Q: What does AM05 give for the (100) surface of PbSn4S5 (space group I4) (9.1 Å film)?
A: The EA is 3.39 eV.